{"compound": "Zr3GeO8", "space_group": "I-42m", "method": "G0W0@r2SCAN (with r2SCAN's spin-orbit coupling added)", "calculated minimum direct gap minus fundamental gap from G0W0 with spin-orbit coupling [eV]": 0.20}
{"compound": "Sc2GeTe4", "space_group": "C2/m", "method": "G0W0@r2SCAN (with r2SCAN's spin-orbit coupling added)", "calculated minimum direct gap minus fundamental gap from G0W0 with spin-orbit coupling [eV]": 0.40}
{"compound": "Lu6WO12", "space_group": "R-3", "method": "G0W0@r2SCAN (with r2SCAN's spin-orbit coupling added)", "calculated minimum direct gap minus fundamental gap from G0W0 with spin-orbit coupling [eV]": 0.09}
{"compound": "AgZn2InTe4", "space_group": "I-42m", "method": "G0W0@r2SCAN (with r2SCAN's spin-orbit coupling added)", "calculated minimum direct gap minus fundamental gap from G0W0 with spin-orbit coupling [eV]": 0.00}
{"compound": "AgZn2InS4", "space_group": "I-4", "method": "G0W0@r2SCAN (with r2SCAN's spin-orbit coupling added)", "calculated minimum direct gap minus fundamental gap from G0W0 with spin-orbit coupling [eV]": 0.00}
{"compound": "LaTiSbO6", "space_group": "P312", "method": "G0W0@r2SCAN (with r2SCAN's spin-orbit coupling added)", "calculated minimum direct gap minus fundamental gap from G0W0 with spin-orbit coupling [eV]": 0.15}
{"compound": "Ba2HfO4", "space_group": "I4/mmm", "method": "G0W0@r2SCAN (with r2SCAN's spin-orbit coupling added)", "calculated minimum direct gap minus fundamental gap from G0W0 with spin-orbit coupling [eV]": 0.15}
{"compound": "Bi6WO12", "space_group": "R-3", "method": "G0W0@r2SCAN (with r2SCAN's spin-orbit coupling added)", "calculated minimum direct gap minus fundamental gap from G0W0 with spin-orbit coupling [eV]": 0.38}